Calculated properties

* dissociative attachment process e + SnClBr → Br⁻ + SnCl in the gas phase: PBE0-D3(BJ)//ωB97X-D3(BJ) (remark: not checked against measurements) thermodynamic threshold (T = 0 K) 0.13 eV
* gaseous ReO2Cl2, name: dichlorodioxorhenium: ωB97X-D3(BJ) r(Re-O) (center to ligand) 1.681 angstrom, r(Re-Cl) (center to ligand) 2.241 angstrom, angle between two Re–Cl bonds 96 °, angle Cl-Re-O 111 °, angle between two Re–O bonds 116 °
* the gas-phase ion-pair formation e⁻ + Ru(MeCp)H → Ru(MeCp)⁺ + H⁻ + e⁻: ωB97M-V//ωB97X-D3(BJ) (remark: not checked against measurements) thermodynamic threshold (T = 0 K) 8.00 eV
* transition state of the gas-phase ligand exchange Co(acac)2 + AlH3 → CoH(acac) + AlH2(acac), quartet path, step 2 of 2; acac: acetylacetonate: ωB97X-D3(BJ) α minus β electron population on the first reactant's atoms 2.85